First-principles data

crystal  symmetry  system  functional  remark  result
half-Heusler PtTmSb  -  vacant Pt site, growth conditions giving the lowest defect formation energy  r2SCAN with HSE06 band edges  -  ΔEf(q = 0) with the Fermi energy at the VBM 0.58 eV
tetragonal SnMg2GeP4  I-4  Sn on the Ge site, growth conditions giving the lowest defect formation energy  r2SCAN with HSE06 band edges  -  ΔEf(q = 0) with the Fermi energy at the VBM 0.03 eV
triclinic C10H14B2CdCl4N2O4  P-1  vacant O site, Wyckoff 2i, x = 0.2, y = 0.2, z = 0.5, at equilibrium with the decomposition phases  r2SCAN+rVV10 with HSE06 band edges  -  ΔEf(q = 0) with the Fermi energy at the VBM 1.52 eV
orthorhombic InSiP3  Pnma  vacant P site, defect on 8d at 0.1, 0.07, 0.59, under the growth conditions where it forms most easily  r2SCAN with HSE06 band edges  -  ΔEf(q = -1) with the Fermi energy at the VBM 2.30 eV
monoclinic Al2K3As3  P2_1/m  Pr replacing K, 2e position (0.03, 0.25, 0.15), grown under conditions most conducive to this defect  r2SCAN+rVV10 with HSE06 band edges  further charges may be stable  ΔEf(q = +2) with the Fermi energy at the VBM -0.05 eV; ΔEf(q = +1) with the Fermi energy at the VBM 1.15 eV; ΔEf(q = 0) with the Fermi energy at the VBM 2.76 eV; ΔEf(q = -3) with the Fermi energy at the VBM 9.37 eV; ΔEf(q = -4) with the Fermi energy at the VBM 11.98 eV
SrCa2Se3  P-3m1  interstitial Ca, in the growth that favours it most  r2SCAN+rVV10 with HSE06 band edges  -  ΔEf(q = +2) with the Fermi energy at the VBM -1.34 eV; ΔEf(q = +1) with the Fermi energy at the VBM 1.44 eV; ΔEf(q = 0) with the Fermi energy at the VBM 4.36 eV
La2TiO5  Pnma  Mg on La's site, site 4c at 0.1 0.25 0.22, in the growth that favours it most  r2SCAN with HSE06 band edges  further charges may be stable  ΔEf(q = +2) with the Fermi energy at the VBM 1.43 eV; ΔEf(q = +1) with the Fermi energy at the VBM 2.29 eV; ΔEf(q = 0) with the Fermi energy at the VBM 2.98 eV; ΔEf(q = -1) with the Fermi energy at the VBM 4.15 eV
ilmenite-type magnesium metastannate  R-3  Al replacing Mg, growth conditions giving the lowest defect formation energy  r2SCAN with HSE06 band edges  further charges may be stable  ΔEf(q = +1) with the Fermi energy at the VBM -2.56 eV; ΔEf(q = 0) with the Fermi energy at the VBM 1.91 eV
rhombohedral Bi2Se3  R-3m  Se vacancy, site 6c at 0 0 0.21, in the growth that favours it most  r2SCAN+rVV10 with HSE06 band edges  further charges may be stable  ΔEf(q = +2) with the Fermi energy at the VBM -0.02 eV; ΔEf(q = +1) with the Fermi energy at the VBM 0.60 eV; ΔEf(q = 0) with the Fermi energy at the VBM 1.04 eV
luzonite-type In0.25Ga0.75P  -  Ga on the In site, growth conditions giving the lowest defect formation energy  r2SCAN with HSE06 band edges  Its formation energy is below zero at every Fermi level, so either the crystal takes up this defect in bulk, or a competing phase that would limit it isn't listed  ΔEf(q = 0) with the Fermi energy at the VBM -0.18 eV
trigonal Li2PtI6O18  P3  vacant O site, Wyckoff 3d, x = 0.22, y = 0.12, z = 0.22, chemical potentials from the competing phases the host would decompose into  r2SCAN with HSE06 band edges  further charges may be stable  ΔEf(q = +2) with the Fermi energy at the VBM -1.36 eV; ΔEf(q = +1) with the Fermi energy at the VBM 0.04 eV; ΔEf(q = 0) with the Fermi energy at the VBM 1.46 eV
3R-tungsten diselenide  -  interstitial H, growth conditions giving the lowest defect formation energy  r2SCAN+rVV10 with HSE06 band edges  -  ΔEf(q = +1) with the Fermi energy at the VBM 0.91 eV; ΔEf(q = 0) with the Fermi energy at the VBM 2.02 eV; ΔEf(q = -1) with the Fermi energy at the VBM 3.70 eV
monoclinic Mo4Nd2TlLiO16  C2/c  vacant Li site, growth conditions giving the lowest defect formation energy  r2SCAN with HSE06 band edges  further charges may be stable  ΔEf(q = 0) with the Fermi energy at the VBM 1.35 eV; ΔEf(q = -1) with the Fermi energy at the VBM 2.33 eV
orthorhombic Hf2N2S  Immm  native N interstitial, growth conditions giving the lowest defect formation energy  r2SCAN with HSE06 band edges  -  ΔEf(q = +3) with the Fermi energy at the VBM 2.14 eV; ΔEf(q = +2) with the Fermi energy at the VBM 2.66 eV; ΔEf(q = 0) with the Fermi energy at the VBM 3.57 eV; ΔEf(q = -1) with the Fermi energy at the VBM 4.60 eV; ΔEf(q = -3) with the Fermi energy at the VBM 10.37 eV
Te2Se  P63mc  P on Se's site, in the growth that favours it most  r2SCAN+rVV10 with HSE06 band edges  -  ΔEf(q = +1) with the Fermi energy at the VBM 1.31 eV; ΔEf(q = -1) with the Fermi energy at the VBM 1.67 eV
RuPSe  P21/c  As on Se's site, in the growth that favours it most  r2SCAN with HSE06 band edges  further charges may be stable  ΔEf(q = -1) with the Fermi energy at the VBM 0.87 eV